We ran r2SCAN+rVV10 on V2MoO8 (P-1, No. 2) (no spin) and found that its formation energy from the elements is -2.31 eV per atom. When Co6B (P21/m, No. 11) is calculated with r2SCAN, the formation energy from the elements is -0.06 eV per atom. In the lab, In2Se3 (hexagonal) shows a formation enthalpy of -343 kJ/mol. When indium(III) selenide (Fddd, No. 70) is calculated with r2SCAN+rVV10, the formation energy from the elements is -0.65 eV per atom. We ran r2SCAN on MgZn2GaN3 (R3m, No. 160) and found that its formation energy from the elements is -0.41 eV per atom. When NaTiHg (P21/m, No. 11) is calculated with r2SCAN, the formation energy from the elements is -0.14 eV per atom. We ran r2SCAN on GaSi3 (C2/m, No. 12) and found that its formation energy from the elements is 0.03 eV per atom. We ran r2SCAN on Na2NiBr4 (Pbam, No. 55) and found that its formation energy from the elements is -1.28 eV per atom. We ran r2SCAN on Sc2WN4 (P-3m1, No. 164) and found that its formation energy from the elements is -1.37 eV per atom. When SrTiO2 (R-3m) is calculated with r2SCAN+U, the formation energy from the elements is -2.71 eV per atom. When NaSr6Ni3O12 (R32, No. 155) is calculated with r2SCAN, the formation energy from the elements is -2.22 eV per atom. When Sn(OH)Br (P21/m, No. 11) is calculated with r2SCAN+rVV10, the formation energy from the elements is -1.06 eV per atom. When AgNiF3 (Pnma) is calculated with r2SCAN+U, the formation energy from the elements is -1.87 eV per atom. When NaCu(SO4)F (C2/c) is calculated with r2SCAN, the formation energy from the elements is -1.69 eV per atom. We ran r2SCAN+rVV10 on Ni4Pd (Cm, No. 8) and found that its formation energy from the elements is 0.03 eV per atom. In the lab, VS (phase not stated) shows a formation enthalpy of -45 kcal/mol (298 K). We ran r2SCAN on vanadium monosulfide (Pnma, No. 62) (no spin) and found that its formation energy from the elements is -1.04 eV per atom. When TiGe3N5 (Pnma, No. 62) is calculated with r2SCAN, the formation energy from the elements is -0.49 eV per atom. Measurements on SiS2 (Ibam) find a formation enthalpy of -250.6 kJ/mol, or -0.8658 eV/atom (298 K). We ran vdW-DF-cx on SiS2 (P42/nmc) and found that its formation energy from the elements is -0.63 eV per atom. When Ca3MoO5 (Cmcm, No. 63) is calculated with r2SCAN+U, the formation energy from the elements is -2.75 eV per atom. We ran r2SCAN on Ba2(AsO4)F (C2/m) and found that its formation energy from the elements is -2.75 eV per atom. When Mg4In5Ga3 (P-43m, No. 215) is calculated with r2SCAN, the formation energy from the elements is -0.12 eV per atom. When AlGe5Bi2 (Pm, No. 6) is calculated with r2SCAN+rVV10, the formation energy from the elements is 0.05 eV per atom. We ran r2SCAN+rVV10 on NiTeSe5 (P21) and found that its formation energy from the elements is -0.10 eV per atom. When CuCdO2 (P2/c, No. 13) is calculated with r2SCAN+U, the formation energy from the elements is -1.06 eV per atom. We ran r2SCAN on Sr2MoOS3 (Pc) and found that its formation energy from the elements is -2.00 eV per atom. When SrMn2As2 (I4/mmm, No. 139) is calculated with r2SCAN, the formation energy from the elements is -0.92 eV per atom. We ran r2SCAN+rVV10 on BaPbSn (P63mc, No. 186) and found that its formation energy from the elements is -0.65 eV per atom. We ran r2SCAN on Mn2Si (Fm-3m) and found that its formation energy from the elements is -0.13 eV per atom. We ran r2SCAN+rVV10 on Te4SO4 (P1) (no spin) and found that its formation energy from the elements is -0.67 eV per atom. When NbV2O6 (P1, No. 1) is calculated with r2SCAN+U, the formation energy from the elements is -2.64 eV per atom. Experimentally, CoTe2 (Pnnm) has a formation enthalpy of -19.5 kcal/mol (measured at 603-723 K, corrected to 298 K with estimated heat capacity change, emf cell). When 1T-cobalt ditelluride is calculated with r2SCAN+D4, the formation energy from the elements is -0.17 eV per atom. We ran r2SCAN+U on NiScRhO5 (P21/c, No. 14) and found that its formation energy from the elements is -1.84 eV per atom. We ran r2SCAN+rVV10 on La3MoAs5 (P4212, No. 90) and found that its formation energy from the elements is -1.20 eV per atom.